{"compound": "MgCaC4", "space_group": "Cmmm", "method": "GGA-PBEsol", "orientationally averaged electronic relative permittivity εr,∞": 4.000, "n∞ (orientational average)": 2.000}
{"compound": "Al3WTi2", "space_group": "Cmmm", "method": "N12", "V/N [Å³/atom]": 15.5}
{"compound": "Sn2Cu2Pt", "space_group": "P-6m2", "method": "GGA-PBEsol", "density of states N(E) averaged over approximately EF ± 0.2 eV [states/eV per atom]": 0.291, "G_VRH [GPa]": 29.68, "Young's modulus (Voigt–Reuss–Hill average) [GPa]": 82.22, "C11 [GPa]": 163.6, "C12 [GPa]": 129.0, "C13 [GPa]": 65.58}
{"compound": "RhMn", "space_group": "Pm-3m", "system": "on the lattice of RhGa", "method": "r²SCAN", "remark": "without LO-TO splitting", "maximum zone-center phonon frequency (no LO-TO splitting) [cm-1]": 242}
{"compound": "Ge3Te4", "space_group": "R-3m", "method": "LDA", "remark": "doubtful: it includes the strain energy of another functional's geometry", "formation energy per atom [eV atom⁻¹]": -0.06}
{"compound": "NbCaSbO6", "space_group": "Cm", "method": "GGA-PBEsol", "orientationally averaged electronic relative permittivity εr,∞": 4.111, "n∞ (orientational average)": 2.027}
{"compound": "Ti3Pd", "space_group": "Pm-3n", "method": "EAM (force field)", "wavenumber of the lowest-lying optical phonon at the Brillouin zone centre (negative if imaginary) [cm-1]": 81.63}
{"compound": "Sc4GeO8", "space_group": "C2/m", "method": "r²SCAN", "density ρ [g/cm3]": 4.074, "avg. NN distance rNN [Å]": 1.967, "b [Å]": 3.093, "cell length c [Å]": 9.903, "lattice parameter β (conventional cell) [degrees]": 123.8, "average distance from the Sc site to its first coordination shell [Å]": 2.091}